Calculated properties

InGa4P2Bi3 in Imm2 / DFT (r2SCAN) / density of states within about 0.2 eV of the Fermi energy 0.082 states/eV per atom
Sr2Ti2Bi2OF2 in I4/mmm / DFT (r2SCAN) / density of states within about 0.2 eV of the Fermi energy 0.398 states/eV per atom